Crystal & Space group & System & Functional & Remark & Result \\
\hline
reaction RuCp2* → Ru(Cp)* + (Cp)* on Al-terminated RuAl(100) precovered with 14.9 Al per nm² & - & A = 1.61 nm² & RPBE//rev-vdW-DF2 & the layer is metastable; DFT didn't follow the whole path; the reactant is unbound in this method, so this means little & activation barrier from the adsorbed reactant 0.08 eV \\
amorphous indium gallium oxide with an atomic In:Ga ratio of 1:2 & - & O atom (bonded to 1 In and 2 Ga; 3.54 Å from the defect) at an O vacancy holding one H (charge +1; as H on metal; the missing O was bonded to 1 In and 2 Ga; nearest metals Ga at 1.7 Å, In at 2.0 Å, Ga at 2.6 Å, Ga at 3.3 Å and In at 3.4 Å) & LAK on r2SCAN geometries & such values missed their lab check; a learned potential made the glass & quadrupole coupling C_Q of ¹⁷O 6.00 MHz \\
SiO2(101) (α-cristobalite, single SiOH: 4.9 nm⁻²) & - & Cl atom (in Cl2HOV; bonded to V; one of 2 alike) of the adsorbed product of the step O-VCl3* + H2O → O-VCl2(OH)* + HCl (earlier: VCl4 binds at O-H and loses Cl as HCl), 0.61 nm⁻² coverage & HSE06 ΔSCF on r2SCAN+rVV10 geometries & its lab check passed, but had no case like this; the product may have lower forms & core-level Cl 2p3/2 binding energy (from the vacuum level of the adsorbate-free surface, calibrated to one measured line) 204.69 eV \\
(10-10) surface of β-Si3N4 covered with NH2 (4.5 nm⁻²) and NH (4.5 nm⁻²) & - & reaction N-H* + WF6 → N-WF5* + HF (first ligand exchange), simulation cell of area 1.32 nm² & HSE06-D3(BJ)//r2SCAN+rVV10 with a ωB97M-V cluster correction & not checked against measurements; other bonds change too & reaction energy (from the separated reactants to the separated products) -1.00 eV; reaction energy (from the separated reactants to the adsorbed products, before desorption) -1.51 eV; desorption energy of the gaseous product 0.51 eV \\
unsupported (0001) slab of corundum-type α-Al2O3 (space group R-3c) containing 7 cation layers & - & indexing cell 4.8 × 4.8 × 13.0 Å, 2×2 surface supercell, bare faces, 1 La-for-Al substitution per 78 Å² cell, centrally placed dopants & LDA on r2SCAN+rVV10 geometries & not checked against measurements & solution energy (taking up hexagonal La2O3 and giving off corundum) 3.938 eV per La; magnitude of the change on doping in the vacuum-level step 0.61 eV \\
hydrogen-terminated Si(001)-2×1 surface with an in-plane strain of −3.0% & - & neutral S atom on Si's site, simulation cell of area 2.22 nm² & r2SCAN+rVV10 & a carrier lies partly on the slab's underside & change in the cell's outward dipole (with S in the fourth atomic layer (under a dimer row), from the slab with S in the ninth atomic layer) 0.18 e Å; change in the cell's outward dipole (with S in the sixth atomic layer, from the slab with S in the ninth atomic layer) 0.12 e Å \\
CTa & Fm-3m & free-standing 1.11 nm thick (110) film, 7-atomic-layer film with current flowing along [1-10] at 300 K & PBEsol on rescaled r2SCAN geometries & not checked against measurements & ballistic conductance per width 8.99 G₀/nm; ballistic conductance per cross-sectional area 0.633 ×10¹⁵ S/m²; ratio to the bulk's ballistic conductance per area 0.585; ratio to the bulk's conductivity (at the same constant relaxation time) 0.293 \\
encounter complex for gas-phase conversion of In(CH3)F2 and Al(CH3)3 into In(CH3)2F and Al(CH3)2F by ligand exchange & - & calculated as a singlet & ωB97X-D3(BJ) & - & In-F distance (bond that the reaction breaks) 1.95 Å; In-F Mayer bond order (bond that the reaction breaks) 0.83; Al-C distance (bond that the reaction breaks) 2.21 Å; Al-C Mayer bond order (bond that the reaction breaks) 0.56; In-C distance (bond that the reaction forms) 2.27 Å; In-C Mayer bond order (bond that the reaction forms) 0.56 \\
amorphous indium gallium zinc oxide with an atomic ratio of In:Ga:Zn = 1:1:4 & - & O atom (bonded to 1 Ga and 3 Zn at 1.83 to 2.32 Å), non-defective cell, melt-quench realization 5 & LAK on r2SCAN geometries & such values missed their lab check; a learned potential made the glass & quadrupole coupling C_Q of ¹⁷O -2.61 MHz \\
Ce-doped antipolar orthorhombic Pbca Hf0.5Zr0.5O2 with 12.5% of the cation sites occupied by Ce & - & epitaxially strained to the (001) plane of the polar phase at 0% biaxial strain, in its own lowest-energy orientation, single Hf14Zr14Ce4O64 SQS & r2SCAN+rVV10 & not checked against measurements & shortest edge of the pseudocubic cell 5.076 Å; middle edge of the pseudocubic cell 5.093 Å; longest edge of the pseudocubic cell 5.289 Å \\
single Ta atom on suspended pristine single-layer 1H-MoS2, 6% biaxial tension applied & - & - & HSE06+rVV10 on r2SCAN+rVV10 geometries & not checked against measurements; the top is a crossing of two electronic states & barrier to pass through the sheet from its deepest site 2.24 eV \\
(CH3)3CNH2 adsorbed on aluminum-terminated Al3Ta(110) after deposition of 17.2 at./nm² of aluminum & - & A = 1.4 nm² & rev-vdW-DF2 & - & net Bader charge on the adsorbate -0.09 e; work function change on adsorption -0.89 eV; highest harmonic wavenumber of the adsorbate 3304 cm-1 \\
In2O3 with an amorphous structure & - & reaction In-O + CH3OH → In-OCH3 + H-O of one molecule with one In-O bond, in the product state for one representative 2.05 Å In–O bond, attacked In initially coordinated by 6 O, leaving O by 3 In at 102° and 130° to that bond & r2SCAN+rVV10 & a learned potential made the glass; other bonds change too; the molecule falls apart with no barrier; the attacked bond doesn't fully break & distance from the attacked In to the leaving O 2.12 Å; distance from the attacked In to the molecule's O 2.36 Å; distance from the molecule's O to the transferred H 1.84 Å; distance from the leaving O to the transferred H 0.98 Å \\
F-terminated m-HfO2(-111) (18.3 F nm⁻²) & - & surface Hf atom (bonded to 3 O and 4 F, and to O of the adsorbate; 2.2 Å below the adsorbate-free surface's top heavy atom) beside intact adsorbed O3, 0.76 nm⁻² coverage & r2SCAN on r2SCAN+rVV10 geometries & the surface is metastable, as it has a lower form & Bader charge of Hf (ground state) 2.71 e; Bader charge of Hf (with the core hole, counting its charge) 2.89 e \\
inward hopping of C at the Sc termination of ScSi(010) & - & axes c < a < b, 1.7 C atoms/nm², from its most stable site up to 2.15 Å deep to that 2.15 to 4.3 Å deep & r2SCAN+rVV10 + harmonic transition-state theory on rescaled rev-vdW-DF2 geometries and vibrations & not checked against measurements; a host atom moved far off its site & log10 of the rate constant in s⁻¹ (200 °C) -5.3; log10 of the rate constant in s⁻¹ (300 °C) -2.2; log10 of the rate constant in s⁻¹ (400 °C) 0.0 \\
the reaction WOF4* → WOF3* + F* on Si-terminated tetragonal WSi2(112) precovered with 6.4 Cl per nm² & - & 1.24 nm² cell & harmonic transition-state theory on optB88-vdW//rev-vdW-DF2 & the same calculation in rev-vdW-DF2 missed its lab check on clean surfaces' barriers; the surface itself rearranges; the layer has a lower arrangement that the search missed; may include a further rebuilding of the surface; may be too fast, as any rise to the separated fragments isn't counted & log10 of the forward rate constant in s⁻¹ (200 °C) 4.5; log10 of the forward rate constant in s⁻¹ (300 °C) 5.8; log10 of the forward rate constant in s⁻¹ (400 °C) 6.8 \\